DFT results

Q: What does DFT (r2SCAN) give for monoclinic Ca2 Cu1 O6 Ru1 [P21/c]?
A: The bulk elastic modulus is 164 GPa.

Task: estimate the r2SCAN+rVV10 result for monoclinic Br3 H1 K1 [P21/c].
Answer: calculated smallest direct gap 0.05 eV